Formula	System	Theory	Remark	Contribution of the gas-phase electronic energy to Δ‡G at T = 25 °C [kJ mol⁻¹]	Continuum solvation component of the Gibbs free energy barrier at 25 °C [kJ mol⁻¹]	ΔZPE term of the free-energy barrier ΔG‡ at 25 °C [kJ mol⁻¹]	Thermal enthalpy contribution to the Gibbs free energy of activation at 25 °C [kJ mol⁻¹]	ΔG‡ − ΔH‡ at 25 °C (entropic term, −TΔS‡) [kJ mol⁻¹]
the aqueous cleavage of the Si-N bond of Si(NH2)2(OH)-N(SiH3)2 (a cluster model of silicon nitride) by OH⁻ with N(CH3)4⁺	3 further explicit waters, etchant at 1 mol/L, its parts already together, associative path	ωB97M-V/SMD//B3LYP-D4	this method missed its lab check; ωB97M-V's Si-N barriers are far below those from measured etch rates	23.2	25.0	2.7	-4.1	10.4
the aqueous cleavage of the Ta-O bond of TaO(OH)2-OTaO(OH)2 (a cluster model of Ta2O5) by two HF	3 further explicit waters, etchant at 1 mol/L, its parts already together, a path on which the metal first binds the new group	ωB97M-V/SMD//B3LYP-D4	this method missed its lab check; rough, as its top isn't a saddle; the metal has fewer neighbors than in many solids, so may react far more easily than its film; the metal may hold too few waters; ωB97M-V's barriers on metals are below measured ones; forms with a further bridge, which can be much lower, were left out	124.5	-55.0	1.2	-1.2	0.4
the aqueous cleavage of the Si-N bond of Si(NH2)3-NHBH2 (a cluster model of SiBN) by water (helped by H3PO4)	3 further explicit waters, etchant at 1 mol/L, associative path	ωB97M-V/SMD//B3LYP-D4	this method missed its lab check; probably overstates the barrier, as another protonated group would leave first; ωB97M-V's Si-N barriers are far below those from measured etch rates	271.0	-169.7	-2.7	0.7	-3.4
aqueous-phase attack of the HF2⁻ ion that cleaves the Si–N bond of SiF3-N(SiH3)2 (a cluster representing silicon nitride)	2 further explicit waters, etchant at 1 mol/L, associative path	ωB97M-V/SMD//B3LYP-D4	this method missed its lab check; ωB97M-V's Si-N barriers are far below those from measured etch rates	190.3	-163.9	0.9	-4.9	14.9
breaking of the Ta-O bond in a cluster model of Ta2O5, TaO(OH)2-OTaO(OH)2, on reaction with HF2⁻ in the aqueous phase	2 further explicit waters, etchant at 1 mol/L, a path on which the metal first binds the new group	ωB97M-V/SMD//B3LYP-D4	this method missed its lab check; the metal has fewer neighbors than in many solids, so may react far more easily than its film; the metal may hold too few waters; ωB97M-V's barriers on metals are below measured ones; forms with a further bridge, which can be much lower, were left out	129.6	-61.6	1.7	-1.7	2.0
Si-Ge bond breaking by H2O, with assistance from H3PO4, in the water-solvated SiH3-GeH3 cluster model of SiGe	3 further explicit waters, etchant at 1 mol/L, direct path with no adduct	ωB97M-V/SMD//B3LYP-D4	this method missed its lab check; ωB97M-V's barriers for Ge and SiGe are far above those from measured etch rates	61.3	6.8	1.3	-1.0	51.7
wet-etch step in which F⁻(aq) cleaves the Si-Si bond of Si(OH)3-Si(GeH3)3 (cluster model of SiGe)	3 further explicit waters, etchant at 1 mol/L, associative path	ωB97M-V/SMD//B3LYP-D4	this method missed its lab check	-140.3	94.5	19.3	-7.1	74.0
Si–N bond cleavage by H3PO4 together with H3O⁺ in the silicon nitride cluster model Si(NH2)(OH)2-N(SiH3)2 in aqueous solution	3 further explicit waters, etchant at 1 mol/L, its parts already together, associative path	ωB97M-V/SMD//B3LYP-D4	this method missed its lab check; probably overstates the barrier, as another protonated group would leave first; ωB97M-V's Si-N barriers are far below those from measured etch rates	120.9	-79.2	-2.8	-6.9	15.8
Al-N bond breaking by H2O, with assistance from NH3, in the water-solvated Al(OH)2(H2O)-NHAl(OH)2(H2O) cluster model of AlN	3 further explicit waters, etchant at 1 mol/L, hydrolysis	ωB97M-V/SMD//B3LYP-D4	this method missed its lab check; the metal has fewer neighbors than in many solids, so may react far more easily than its film; the metal may hold too few waters; ωB97M-V's barriers on metals are below measured ones; forms with a further bridge, which can be much lower, were left out	24.5	25.6	-6.1	-2.2	5.3
H3PO4-assisted aqueous reaction of H2O with the ring cluster Si(NH2)2NH(SiH2NH)3 (a model of silicon nitride) that breaks the Si–N bond of Si(NH2)2-NH	3 further explicit waters, etchant at 1 mol/L, associative path	ωB97M-V/SMD//B3LYP-D4	this method missed its lab check; probably overstates the barrier, as another protonated group would leave first; another path, with a much lower barrier, may be taken instead; ωB97M-V's Si-N barriers are far below those from measured etch rates	81.3	-29.3	-2.2	-2.0	5.1
breaking of the Si-O bond in a cluster model of SiO2, Si(OSiH3)(OH)2-OSiH3, on reaction with OH⁻ in the aqueous phase	4 further explicit waters, etchant at 1 mol/L, associative path	ωB97M-V/SMD//B3LYP-D4	this method missed its lab check	49.1	6.5	1.4	-4.8	11.5
aqueous cleavage of the B-O bond of B(OH)F-OSi(OH)3 (a cluster model of borosilicate glass) by F⁻ with NH4⁺	3 further explicit waters, etchant at 1 mol/L, its parts already together, associative path	ωB97M-V/SMD//B3LYP-D4	this method missed its lab check; rough, as its top isn't a saddle	66.3	27.6	-8.4	1.5	-6.9